DFT results

When an O atom (in C9H17N2O3Zr; bonded to 2 O) of the adsorbed product of the step O-Zr(C5H5)(NMe2)2* + O3 → O-Zr(C5H5)(NMe2)(NMeCH2-OOOH)* (earlier: ZrCp(NMe2)3 binds at O-H and loses NMe2 as HNMe2) on α-cristobalite SiO2(101) with 4.9 single silanols per nm² (coverage 0.61 per nm²) is calculated with r2SCAN ΔSCF on r2SCAN+rVV10 geometries (remark: its lab check passed, but had no case like this; the product may have lower forms; less sure, as electrons probably drifted into a level that the hole pulls down), the EB(O 1s) (adsorbate-free surface E_vac = 0, calibrated to one experimental line) is 540.40 eV, the O 1s BE shift from the substrate signal is 2.43 eV and the final-state relaxation term in BE(O 1s) − BE(substrate O 1s) is -0.68 eV.
We ran RPBE//rev-vdW-DF2 on adsorbed HN(CH3)2 on Al/Rh-terminated RhAl(110) (remark: the same calculation in rev-vdW-DF2 missed its lab check) and found that its adsorption energy E_ads (negative = bound) is -0.36 eV and its E_form (ref. CH4(g), NH3(g), H2(g)) is 1.83 eV.
When the reaction AlClI3* → AlClI2* + I* on Al-terminated Al3Ta(110) is calculated with optB88-vdW//rev-vdW-DF2 (remark: this method puts whole depositions too far uphill; a bond is so stretched that an adsorbate may be little more than its pieces), the ΔE of reaction with adsorbates at infinite separation is -0.73 eV.
We ran r2SCAN + a wind-force scattering model on the exchange of a solute Ga atom with a neighboring W vacancy in W (Im-3m) (jump vector (0.5, 0.5, 0.5) in fractional coordinates, jump length 2.74 Å) (remark: this method missed its lab check; the calculated sign isn't robust; its sign is often wrong in transition metals) and found that its electron-wind coefficient K = Z*_wind ρ for current along the jump (negative for a push along the electron flow) is 22 μΩ-cm.
We ran LAK ΔSCF on r2SCAN geometries on an O atom (of a hydroxyl; neighbours Zn at 2.02 Å (which has 4 O), Zn at 2.14 Å (3 O), In at 2.16 Å (5 O); H at 0.984 Å; 0.98 Å from the defect) at interstitial H (charge -1; as a hydroxyl; nearest metals Ga at 2.5 Å, Zn at 2.6 Å, Zn at 2.6 Å, In at 2.6 Å and Zn at 2.7 Å) in amorphous indium gallium zinc oxide with an atomic ratio of In:Ga:Zn = 1:1:4 (remark: a learned potential made the glass; it may ionize in a larger cell; metals trap two of the electrons, and in HSE06 such forms are almost never as stable as charge +1; without the cell's charged background, about 0.2 eV higher per unit of positive charge) and found that its O 1s chemical shift in binding energy, referenced to the average of all O sites in the defect-free film is 1.28 eV.
We ran HSE06 on the N-N pair (N(O)–N(O)) in monoclinic HfO2 (P21/c) (charge +1, spin 1/2, on the O site with 3 Hf at a mean 2.08 Å and the O site with 3 Hf at a mean 2.08 Å, about C1 symmetry, nucleus: N with 1 N at 1.36 Å and 2 Hf at 2.10 to 2.19 Å, part of the defect and with the most spin) and found that its p-orbital spin population in the atom's PAW sphere is 0.394 electrons.
When the gas-phase EI fragmentation InHI + e⁻ → [InH]⁺ + I + 2e⁻ is calculated with B2GP-PLYP-D3(BJ)//ωB97X-D3(BJ) (remark: not checked against measurements), the thermochemical onset at 0 K is 9.60 eV.
When the reaction O-H* + HfCpCl3 → O-Hf(C5H5)Cl2* + HCl (HfCpCl3 = trichloro(cyclopentadienyl)hafnium) on a-Ta2O5 slab with 4.7 surface OH per nm² (1.27 nm² of surface per supercell) is calculated with r2SCAN+rVV10 (remark: one patch of a glass that a learned potential made; other bonds change too; the slab has a lower form), the dTS(H–Cl) of the bond formed in the reaction is 1.48 Å, the dTS(Hf–O) of the bond formed in the reaction is 1.96 Å, the O–H separation at the saddle point for the bond that breaks is 1.32 Å, the Hf–Cl separation at the saddle point for the bond that breaks is 3.50 Å, the TS imaginary frequency (lower bound) is 360 cm-1 and the ΔE_ZPE of the transition state with respect to the isolated reactants is -0.11 eV.
When a Ga atom (bonded to 5 O at 1.87 to 2.02 Å) in amorphous indium gallium zinc oxide with an atomic ratio of In:Ga:Zn = 1:4:1 (quenched, defect-free, sample ID 2) is calculated with r²SCAN (remark: such values missed their lab check; a learned potential made the glass), the ⁷¹Ga QCC (C_Q) is -16.7 MHz and the quadrupolar asymmetry is 0.82.
When W diffusion by exchange with a vacancy in Ta2N (P-31m) (substituting for Ta, as a complex with a vacant Ta site) is calculated with PBEsol on r2SCAN geometries (remark: not checked against measurements), the vacancy–solute binding energy, positive for attraction is 0.21 eV.
We ran r2SCAN+rVV10 on the ligand transfer F* + TiCl4 → Cl* + TiFCl3, which hands Cl to a top Ga atom (originally bonded to 5 F) on GaF3(01-12), fivefold site (periodic surface cell, 2.01 nm² in area) (remark: not checked against measurements) and found that its binding energy of the reactant on the surface before reaction (negative if bound) is -1.68 eV and its reaction energy from the separated reactants to the adsorbed products, before desorption is -1.01 eV.
When the first transition state in the aqueous cleavage of the Si-O bond of Si(CH2SiH3)(OH)2-OSiH3 (a cluster model of a low-k film or a silane's monolayer) by HF2⁻ (3 further explicit waters, etchant at 1 mol/L, associative path; at this point: Si-F forms and H transfer) is calculated with B3LYP-D4/C-PCM, the d(Si–O) for the bond to the leaving group is 1.644 Å, the imag. freq. (abs. value) is 136 cm-1, the d(Si–F) of the forming bond is 2.350 Å and the angle of the bond being formed to the leaving-group bond is 80 deg.
When an O atom (bonded to 2 In and 2 Zn; 3.12 Å from the defect) at interstitial H (charge +1; as a hydroxyl; nearest metals Zn at 2.3 Å, Ga at 2.5 Å, Zn at 2.6 Å, Ga at 2.7 Å and Zn at 3.4 Å) in glassy InGaZnO4 is calculated with HSE06 on r2SCAN geometries (remark: such values missed their lab check; a learned potential made the glass), the nuclear quadrupole coupling constant C_Q of ¹⁷O is 1.46 MHz.
When an O atom (bonded to 1 Ga and 3 Zn; 3.57 Å from the defect) at an O vacancy (charge 0; the missing O was bonded to 4 Zn; nearest metals Zn at 1.4 Å, Zn at 1.9 Å, Zn at 1.9 Å, Ga at 3.3 Å and Zn at 3.5 Å) in amorphous oxide of Ga and Zn in the atomic ratio 1:5 is calculated with r²SCAN (remark: such values missed their lab check; a learned potential made the glass), the nuclear quadrupole coupling constant C_Q of ¹⁷O is -2.40 MHz and the quadrupolar asymmetry is 0.85.
When rutile-type TiO2 ((101) film strained 25% of the way to the lattice of IrO2, space group P21/c, the ideal rutile cell's axes) is calculated with r2SCAN+rVV10 (remark: this method missed its lab check; r2SCAN+rVV10 missed a lab check of how strain shifts anatase's soft mode; undoped rutile TiO2 comes out much too soft), the soft-mode wavenumber along a is 110 cm-1, the b-axis soft-mode frequency is 119 cm-1, the soft TO mode frequency for E ∥ c is 110 cm-1, the soft-mode dielectric strength normalised to the sum over all polar phonons (E ∥ a) is 0.44, the ratio of the soft-mode dielectric strength to the ionic permittivity along b is 0.98 and the fraction of the c-axis ionic permittivity due to the soft mode is 0.59.
When InAs (space group F-43m) doped with 6.6×10²⁰ cm⁻³ Mg occupying 3.7% of the In sublattice (periodic impurity array (q = 0), undoped r2SCAN+rVV10 latt. params., w/o SOC) is calculated with LAK on r2SCAN geometries (remark: the same calculation in HSE06 missed its lab check), the computed ΔEg (undoped host, same hole density, jellium background) is 0.005 eV, the optical bandgap increase of the undoped host with as many holes in a homogeneous neutralizing background is 0.387 eV, the optical effective mass m*_opt of the dopant-free host with as many holes and a uniform neutralizing background is 0.497 mₑ and the unscreened plasma frequency ħω_p (undoped host, same hole density, compensating jellium) is 1.35 eV.